Computed values

## amorphous indium gallium oxide with an atomic In:Ga ratio of 1:2, O atom (bonded to 3 Ga; 2.69 Å from the defect) at an O vacancy holding one H (charge -1; as H on metal; the missing O was bonded to 3 Ga; nearest metals Ga at 1.6 Å, In at 2.2 Å, Ga at 2.3 Å, Ga at 2.9 Å and Ga at 3.4 Å)
HSE06 on r2SCAN geometries results
remark: such values missed their lab check; a learned potential made the glass; metals trap two of the electrons, and in HSE06 such forms are almost never as stable as charge +1
nuclear quadrupole coupling constant C_Q of ¹⁷O: 5.45 MHz